Simulation summary

At the PET-OMat-S+D3(BJ) (machine-learned potential) level, wurtzite InAs (P63mc) shows a shear modulus (Hill average) of 24.71 GPa, a Young's modulus (Hill average) of 64.13 GPa, an elastic constant C11 of 87.75 GPa, an elastic constant C12 of 41.44 GPa, an elastic constant C13 of 27.69 GPa and an elastic constant C33 of 105.9 GPa. When InAs (F-43m) is measured, the shear modulus is 30.5 GPa (isotropic average) and the Young's modulus is 74 GPa.
At the LDA level, Al$_{6}$RuFe (#31) (remark: doubtful: it includes the strain energy of another functional's geometry) shows an energy of mixing from FeAl3 and RuAl3 in the P42/mnm structure of 5.361 meV/atom.
At the r2SCAN+SOC level, the (001) surface of SiSn (Fmmm) (16.4 Å film, hydrogen-capped) (remark: doubtful: it includes the strain energy of another functional's geometry) shows a surface energy relative to the bulk and H2 molecules of 0.819 J/m².
At the r²SCAN level, Te incorporated on the I sublattice in TlBr$_{2}$I (#194) (sublattice concentration 1/8) shows a net spin moment of the cell of 1 μB and a largest spin moment on one atom of 0.513 μB.
According to LDA, the PtRu$_{2}$Ti$_{3}$(101) surface (#123) (11.7 Å thick) has a density of states within about 0.2 eV of the Fermi level of 0.841 states/eV per atom.
At the PBEsol level, Ga$_{2}$InPd$_{8}$ (#71) shows a density of states within about 0.4 eV of the Fermi level of 0.431 states/eV per atom.
According to r²SCAN, Al$_{3}$Cu$_{2}$La$_{3}$ (#11) has a density of states within about 0.4 eV of the Fermi level of 0.691 states/eV per atom.
At the BEEF-vdW level, SnAl$_{3}$IrY$_{3}$Ge (#143) shows a density of states within about 0.4 eV of the Fermi level of 0.304 states/eV per atom.